{"compound": "NH2/NH-terminated β-Si3N4(0001) (6.0 NH2 nm⁻², 6.0 NH nm⁻²)", "system": "reaction N-Si(SiCl3)Cl2* + NH3 → N-Si(SiCl3)Cl(NH2)* + HCl (co-reactant's ligand exchange; following N-H* + Si2Cl6 → N-Si(SiCl3)Cl2* + HCl; the grafted Si is bonded to one NH of the surface; SiCl3 = trichlorosilyl), surface cell area 1.50 nm²", "method": "r2SCAN+rVV10", "length of the new Si-N bond in the product [Å]": 1.70}